First-principles data

According to DFT-r2SCAN, Y2O2(O2) in P21/c has a bulk modulus of 156 GPa.

According to r2SCAN+rVV10, the ZnSe(110)/KDyS2(10-14) interface has an interface separation energy of 0.542 J m-2, a shortest interfacial contact distance of 2.39 Å and an interface dipole barrier of 1.32 eV.